Calculated properties

LaTiBN in P4/nmm / MACE-MPA-0 (machine-learned potential) / formation energy -0.86 eV/atom
silver cobalt phosphide (AgCoP) in F-43m / rev-vdW-DF2 / formation energy 0.17 eV/atom
Ta-Ni-Rh compound Ta2Ni3Rh in R-3m / SevenNet-l3i5 (machine-learned potential) / formation energy -0.27 eV/atom
sodium scandium indium iodide (Na2ScInI6) in R3 / PET-OMat-S (machine-learned potential) / formation energy -1.21 eV/atom
scandium titanium tin nitride (ScTiSnN) in P63mc / hybrid DFT (HSE06) (remark: doubtful: it includes the strain energy of another functional's geometry) / formation energy -1.23 eV/atom
Ba3P2S8 in R-3m / WC (remark: doubtful: it includes the strain energy of another functional's geometry) / formation energy -1.27 eV/atom
K4Pd2S5O in Cm / optPBE-vdW / formation energy -0.79 eV/atom
silver sodium lanthanum iodide (AgNa2LaI6) in R3 / DFT (r2SCAN) / formation energy -1.47 eV/atom
cadmium gadolinium platinum germanide (CdGdPtGe2) in I-4m2 / DFT (r2SCAN) / formation energy -0.59 eV/atom
Mo-Pt-Ag compound Mo2Pt3Ag3 in Amm2 / DFT (PBEsol) / formation energy 0.21 eV/atom
In4Al2NSb5 in Pm / DFT (PBEsol) / formation energy 0.05 eV/atom
Ba2ScAsS6 in Fm-3m / DFT (PBEsol) / formation energy -1.28 eV/atom
HfAuAl in F-43m / SCAN (remark: doubtful: it includes the strain energy of another functional's geometry) / formation energy -0.83 eV/atom
Al4CS2O2 in Cmc21 / hybrid DFT (HSE06) / formation energy -1.53 eV/atom
Mo-Nb-Rh compound Mo5NbRh2 in P-4m2 / hybrid DFT (HSE06) (remark: doubtful: it includes the strain energy of another functional's geometry) / formation energy -0.03 eV/atom
Zr3TaN4 in Pmm2 / TM (remark: doubtful: it includes the strain energy of another functional's geometry) / formation energy -1.67 eV/atom
TaNbCN in Pmm2 / DFT (r2SCAN) / formation energy -0.83 eV/atom
SnPb4Se4Te in R3m / r²SCAN+rVV10 / formation energy -0.59 eV/atom
Ti2WGe2Si4 in C222 / hybrid DFT (HSE06) (remark: doubtful: it includes the strain energy of another functional's geometry) / formation energy -0.42 eV/atom
Ta5Ru in C2/m / optB88-vdW (remark: doubtful: it includes the strain energy of another functional's geometry) / formation energy -0.20 eV/atom
CsYO2 in P63/mmc / TM / formation energy -2.78 eV/atom
calcium cadmium zinc oxide (Ca2CdZnO4) in I-42m / RPA@r²SCAN (remark: doubtful: it includes the strain energy of another functional's geometry) / formation energy -2.19 eV/atom
MgGeAs2 in I-42d / r²SCAN-L / formation energy -0.33 eV/atom
AlB2P2As in I-4m2 / r²SCAN+D4 / formation energy -0.26 eV/atom